{"formula": "hydroxyl-terminated monoclinic HfO2(-111) with 2.3 terminal and 2.3 bridged OH per nm²", "case": "band of the bend of OH bonded to two Hf (the lower in wavenumber of 2 such; 2 modes per cell) at the reacting site before the step O-H* + Si2Cl6 → O-Si(SiCl3)Cl2* + HCl (SiCl3 = trichlorosilyl), 1.3 nm² supercell", "xc": "DFT-PBEsol", "remark": "such values missed their lab check in r2SCAN+rVV10", "intensity-weighted ⟨ν̃_harm⟩ [cm^-1]": 1015}
{"formula": "surface reaction SiFN(CH3)2* → SiN(CH3)2* + F* over ZrSi2(021), Si-terminated, axes c < a < b", "xc": "harmonic transition-state theory on rev-vdW-DF2", "remark": "this method missed its lab check on barriers; the barrier may be too low, as DFT didn't follow the whole path", "log10 k_fwd (s⁻¹) at 200 °C": 8.2, "log10 k_fwd (s⁻¹) at 300 °C": 9.1, "log10 k_fwd (s⁻¹) at 400 °C": 9.7, "log10 kb (s⁻¹ per site, unit coverages) at 300 °C": 5.4}